Simulation summary

Within r2SCAN, the Mg3Au(10-10) surface (P63/mmc) is found to have an E_surf of 0.94 J m⁻².